DFT results

With HSE06 with r2SCAN's spin-orbit shift, we obtain for an In2Se3-oct/PbFI van der Waals heterostructure a calculated band gap Eg of PbFI of 2.77 eV and a calculated band gap Eg of In2Se3-oct of 1.50 eV. Calculations on PtSe2 on phosphorene with HSE06 with r2SCAN's spin-orbit shift yield a calculated band gap Eg of phosphorene of 1.55 eV and a calculated band gap Eg of PtSe2 of 1.74 eV. With HSE06 with r2SCAN's spin-orbit shift, we obtain for a HfNCl/SiH van der Waals heterostructure a calculated band gap Eg of SiH of 2.91 eV and a calculated band gap Eg of HfNCl of 3.37 eV. Calculations on a MgI2/In2Se3-oct van der Waals heterostructure with HSE06 with r2SCAN's spin-orbit shift yield a calculated band gap Eg of In2Se3-oct of 1.50 eV and a calculated band gap Eg of MgI2 of 4.25 eV. With HSE06 with r2SCAN's spin-orbit shift, we obtain for ZrSe2 on BiI3 a calculated band gap Eg of BiI3 of 2.16 eV and a calculated band gap Eg of ZrSe2 of 1.08 eV. Calculations on CaFI on WTeS with HSE06 with r2SCAN's spin-orbit shift yield a calculated band gap Eg of WTeS of 1.65 eV and a calculated band gap Eg of CaFI of 5.25 eV. Calculations on a SnSe2/WSeTe van der Waals heterostructure with HSE06 with r2SCAN's spin-orbit shift (remark: unreliable, as it has next to no gap) yield a calculated band gap Eg of WSeTe of 1.49 eV and a calculated band gap Eg of SnSe2 of 1.45 eV. Calculations on an InOBr/CdI2 van der Waals heterostructure with HSE06 with r2SCAN's spin-orbit shift yield a calculated band gap Eg of CdI2 of 3.12 eV and a calculated band gap Eg of InOBr of 3.65 eV. Calculations on a CdCl2/Mo0.5W0.5Te2 van der Waals heterostructure with HSE06 with r2SCAN's spin-orbit shift yield a calculated band gap Eg of Mo0.5W0.5Te2 of 1.29 eV and a calculated band gap Eg of CdCl2 of 5.39 eV. Calculations on a WSi2N4/GaTe van der Waals heterostructure with HSE06 with r2SCAN's spin-orbit shift yield a calculated band gap Eg of GaTe of 2.11 eV and a calculated band gap Eg of WSi2N4 of 2.73 eV. With HSE06 with r2SCAN's spin-orbit shift, we obtain for an InOCl/CdI2 van der Waals heterostructure a calculated band gap Eg of CdI2 of 3.12 eV and a calculated band gap Eg of InOCl of 4.25 eV. Calculations on a WSe2/HfNBr van der Waals heterostructure with HSE06 with r2SCAN's spin-orbit shift yield a calculated band gap Eg of HfNBr of 2.97 eV and a calculated band gap Eg of WSe2 of 1.72 eV. With HSE06 with r2SCAN's spin-orbit shift, we obtain for a LaOI/BiOBr van der Waals heterostructure a calculated band gap Eg of BiOBr of 3.08 eV and a calculated band gap Eg of LaOI of 4.50 eV. Calculations on a SrFI/SnS van der Waals heterostructure with HSE06 with r2SCAN's spin-orbit shift yield a calculated band gap Eg of SnS of 2.13 eV and a calculated band gap Eg of SrFI of 5.42 eV. Calculations on BiOBr on ZrSe2 with HSE06 with r2SCAN's spin-orbit shift yield a calculated band gap Eg of ZrSe2 of 1.08 eV and a calculated band gap Eg of BiOBr of 3.08 eV. With HSE06 with r2SCAN's spin-orbit shift, we obtain for a PtTe2/WSTe van der Waals heterostructure a calculated band gap Eg of WSTe of 1.65 eV and a calculated band gap Eg of PtTe2 of 0.646 eV. With HSE06 with r2SCAN's spin-orbit shift, we obtain for ZrSeS on SnSe (remark: unreliable, as it has next to no gap) a calculated band gap Eg of SnSe of 1.51 eV and a calculated band gap Eg of ZrSeS of 1.38 eV. With HSE06 with r2SCAN's spin-orbit shift, we obtain for a CdBr2/WTeS van der Waals heterostructure a calculated band gap Eg of WTeS of 1.65 eV and a calculated band gap Eg of CdBr2 of 4.38 eV. Calculations on a HfSeS/Mo0.25W0.75Se2 van der Waals heterostructure with HSE06 with r2SCAN's spin-orbit shift yield a calculated band gap Eg of Mo0.25W0.75Se2 of 1.74 eV and a calculated band gap Eg of HfSeS of 1.41 eV.